Q: What does r²SCAN shifted to the HSE06 gap give for triplite lithium copper fluorosulfate?
A: The refractive index at 589 nm (at 56° from c) is 1.58, the refractive index at 589 nm (at 29° from a) is 1.66 and the refractive index at 589 nm (along b) is 1.75.

Task: estimate the r²SCAN+rVV10 shifted to the HSE06 gap result for BeSn2F6 (C2/c, no. 15).
Answer: refractive index at 589 nm (at 51° from a) 1.72, refractive index at 589 nm (along b) 1.75 and refractive index at 589 nm (at 11° from c) 1.75

Task: estimate the r²SCAN+rVV10 shifted to the HSE06 gap result for C10H21ClCuN3Si (P-1, no. 2).
Answer: refractive index at 589 nm (at 17° from c) 1.64, refractive index at 589 nm (at 60° from a) 1.70 and refractive index at 589 nm (at 36° from b) 1.74

Q: What does r²SCAN shifted to the HSE06 gap give for Ag3Rh2NpS6 (C2/m, no. 12)?
A: The refractive index at 589 nm (along b) is 3.53, the refractive index at 589 nm (at 35° from c) is 3.77 and the refractive index at 589 nm (at 20° from a) is 3.87.

Q: What does r²SCAN+U shifted to the HSE06 gap give for Co3(PO4)4 (P21/c)?
A: The refractive index at 589 nm (nearly perpendicular to the ab plane) is 1.22, the refractive index at 589 nm (at 10° from a) is 2.40 and the refractive index at 589 nm (along b) is 3.16.

Q: What does r²SCAN+rVV10 shifted to the HSE06 gap give for TlYCdCl6 (P-31c)?
A: The refractive index at 589 nm (across c) is 1.84 and the refractive index at 589 nm (along c) is 1.83.

Task: estimate the r²SCAN shifted to the HSE06 gap result for Rb2GeO3 (P21/c, no. 14).
Answer: refractive index at 589 nm (along b) 1.63, refractive index at 589 nm (at 37° from c) 1.63 and refractive index at 589 nm (at 20° from a) 1.65

Q: What does r²SCAN+rVV10 shifted to the HSE06 gap give for K2SnCl4F2 (C2/m, no. 12)?
A: The refractive index at 589 nm (at 10° from a) is 1.60, the refractive index at 589 nm (along b) is 1.69 and the refractive index at 589 nm (at 52° from c) is 1.69.

Task: estimate the r²SCAN shifted to the HSE06 gap result for lanthanum fluoride molybdate (LaMoO4F) (P21/c, no. 14).
Answer: refractive index at 589 nm (at 30° from a) 1.92, refractive index at 589 nm (at 52° from c) 1.96 and refractive index at 589 nm (along b) 1.97

Task: estimate the r²SCAN shifted to the HSE06 gap result for In2SnO5 (Pnma).
Answer: refractive index at 589 nm (along a) 2.06, refractive index at 589 nm (along b) 2.09 and refractive index at 589 nm (along c) 2.08

Task: estimate the r²SCAN shifted to the HSE06 gap result for SrSiS3 (C2/m, no. 12).
Answer: refractive index at 589 nm (at 29° from c) 2.16, refractive index at 589 nm (along b) 2.29 and refractive index at 589 nm (at 32° from a) 2.31

Task: estimate the r²SCAN+U+rVV10 shifted to the HSE06 gap result for CsVSbI6 (P312, no. 149).
Answer: refractive index at 589 nm (across c) 2.39 and refractive index at 589 nm (along c) 2.25

Task: estimate the r²SCAN+rVV10 shifted to the HSE06 gap result for C3H4CdIN3S (P21/c, no. 14).
Answer: refractive index at 589 nm (along b) 1.84, refractive index at 589 nm (at 47° from a) 1.85 and refractive index at 589 nm (at 19° from c) 1.99

Q: What does r²SCAN+rVV10 shifted to the HSE06 gap give for K4CeSm3S8 (R-3m, no. 166)?
A: The refractive index at 589 nm (across c) is 2.10 and the refractive index at 589 nm (along c) is 1.99.

Q: What does r²SCAN+U shifted to the HSE06 gap give for Tl3NiMn2Cl9 (P-3m1, no. 164)?
A: The refractive index at 589 nm (across c) is 2.05 and the refractive index at 589 nm (along c) is 2.04.

Task: estimate the r²SCAN shifted to the HSE06 gap result for PtRuO4 (P21/c, no. 14).
Answer: refractive index at 589 nm (at 26° from c) 4.41, refractive index at 589 nm (along b) 4.50 and refractive index at 589 nm (at 46° from a) 5.01